Computed values

When YbCsBr$_{3}$ (Pm-3m) is calculated with DFT (r2SCAN), the magnetic moment per atom is 0.0 μ_B/atom.

When SmSbTe (P4/nmm) is calculated with r2SCAN+rVV10 (remark: 4f moments left out), the magnetic moment per atom is 0.0 μ_B/atom.

We ran r2SCAN+rVV10 on HfTl$_{2}$Br$_{6}$ (P2$_{1}$/c) and found that its magnetic moment per atom is 0.0 μ_B/atom.

When GdMnO4 (I41/a) is calculated with DFT-PBE, the magnetic moment per atom is 0.0 μ_B/atom.